Simulation summary

rhombohedral Ti3Se5Te (R3, no. 146) | r2SCAN+D3(BJ) | enthalpy of formation -1.22 eV atom⁻¹
rhombohedral Sr4AgAu2Bi (R-3m, no. 166) | r²SCAN | enthalpy of formation -0.74 eV atom⁻¹
ZrHf2Al4 (I4/mmm) | rSCAN | enthalpy of formation -0.42 eV atom⁻¹
ScNi4Co (F-43m) | r²SCAN | enthalpy of formation -0.23 eV atom⁻¹
GaIn4P2As3 (R3m) | SCAN+rVV10 (remark: doubtful: it includes the strain energy of another functional's geometry) | enthalpy of formation -0.30 eV atom⁻¹
orthorhombic Co6Al5Si (Cmmm, no. 65) | TM (remark: doubtful: it includes the strain energy of another functional's geometry) | enthalpy of formation -0.63 eV atom⁻¹
hexagonal Mg3Y3CuSi2 (P-62m, no. 189) | r2SCAN-L | enthalpy of formation -0.55 eV atom⁻¹
SnMgSeTe (P63mc) | rev-vdW-DF2 | enthalpy of formation -0.65 eV atom⁻¹
rhombohedral Co3Al2Se6 (R3, no. 146) | AM05 (remark: doubtful: it includes the strain energy of another functional's geometry) | enthalpy of formation -0.17 eV atom⁻¹
Ti5BSn3 (P63/mcm) | SevenNet-0 (machine-learned potential) | enthalpy of formation -0.56 eV atom⁻¹
tetragonal CoFeAs (P4/nmm, no. 129) | LDA (remark: doubtful: it includes the strain energy of another functional's geometry) | enthalpy of formation -0.12 eV atom⁻¹
Ti6C3N (C2) | PBEsol | enthalpy of formation -1.05 eV atom⁻¹
orthorhombic TaNbCo3Ni3 (Amm2, no. 38) | LDA (remark: doubtful: it includes the strain energy of another functional's geometry) | enthalpy of formation -0.34 eV atom⁻¹
tetragonal Au2Cu3 (I4/mmm, no. 139) | r²SCAN | enthalpy of formation -0.04 eV atom⁻¹
trigonal Fe2Al3 (P-3m1, no. 164) | LDA (remark: not the ground state; doubtful) | enthalpy of formation -0.28 eV atom⁻¹
tetragonal Ti3Mn2Pd (P4/mmm, no. 123) | HSE06 (remark: doubtful: it includes the strain energy of another functional's geometry) | enthalpy of formation -0.01 eV atom⁻¹
tetragonal MgPdPtGe2 (I-4m2, no. 119) | r²SCAN | enthalpy of formation -0.39 eV atom⁻¹
tetragonal Zr4NiCu (I422, no. 97) | OFR2 | enthalpy of formation -0.22 eV atom⁻¹
rhombohedral FePtF6 (R-3, no. 148) | r²SCAN | enthalpy of formation -1.93 eV atom⁻¹
tetragonal Li2UO4 (I4/mmm, no. 139) | revTPSS | enthalpy of formation -2.49 eV atom⁻¹ [expt.: Li2UO4 (Pnma): formation enthalpy = -1968.2 kJ/mol (298.15 K)]
tetragonal Co2CuAl (P4/mmm, no. 123) | r²SCAN (remark: doubtful: it relaxed to a cell whose proportions differ from the given one's by over 8%) | enthalpy of formation -0.16 eV atom⁻¹
orthorhombic Ba2InP2 (Cmc21, no. 36) | PET-OMat-S (machine-learned potential) | enthalpy of formation -0.80 eV atom⁻¹
antiperovskite Ba3SnO | PBEsol | enthalpy of formation -1.51 eV atom⁻¹
orthorhombic Au5SnAs2 (Immm, no. 71) | PBEsol | enthalpy of formation 0.08 eV atom⁻¹
monoclinic YSeF (C2/m, no. 12) | SCAN+rVV10 | enthalpy of formation -3.16 eV atom⁻¹
tetragonal CdFeRh4Al2 (P4/mmm, no. 123) | LDA (remark: doubtful: it includes the strain energy of another functional's geometry) | enthalpy of formation -0.57 eV atom⁻¹
monoclinic Ru3Si4 (C2/m, no. 12) | PBEsol | enthalpy of formation -0.41 eV atom⁻¹
monoclinic ordered Sn0.5Ge0.5S0.5Se0.5 (P2/m, no. 10) | MACE-MPA-0 (machine-learned potential) | enthalpy of formation -0.30 eV atom⁻¹
tetragonal ordered PbSnS0.5Te1.5 (P4/mmm, no. 123) | SCAN | enthalpy of formation -0.29 eV atom⁻¹
tetragonal Pd2AuIn (P4/mmm, no. 123) | RPA@r2SCAN | enthalpy of formation -0.50 eV atom⁻¹
hexagonal LaH3 (P63/mmc, no. 194) | RPA@r2SCAN | enthalpy of formation -0.60 eV atom⁻¹
tetragonal Pd5Cu (P4/mmm, no. 123) | PET-OMAD-S (machine-learned potential) | enthalpy of formation -0.04 eV atom⁻¹